* CdSeTeZn [#160]: PBEsol mean atomic volume 28 Å3/atom
* Mg4ZnO5 [C2/m]: MACE-MPA-0+D3(BJ) (machine-learned potential) mean atomic volume 9 Å3/atom
* TiW [#65]: PET-OMat-S (machine-learned potential) mean atomic volume 16 Å3/atom
* ordered GaP0.4As0.6 [#160]: PET-OMAD-S (machine-learned potential) mean atomic volume 22 Å3/atom
* C3GeSi4 [#156]: GFN1-xTB (tight binding) mean atomic volume 14 Å3/atom
* AlPt3 [#221]: PBEsol mean atomic volume 14 Å3/atom
* CPbSiSn [#25]: rev-vdW-DF2 mean atomic volume 23 Å3/atom
* CsI6RbSn [#216]: MACE-MPA-0 (machine-learned potential) mean atomic volume 47 Å3/atom
* BiIn2Te3 [#164]: MACE-MPA-0 (machine-learned potential) mean atomic volume 34 Å3/atom
* Si2GeC [I212121]: GFN1-xTB (tight binding) mean atomic volume 17 Å3/atom
* Mg3Pb2Se6Sn [#12]: r2SCAN mean atomic volume 25 Å3/atom
* rock-salt nickel monohydride: PBEsol mean atomic volume 6 Å3/atom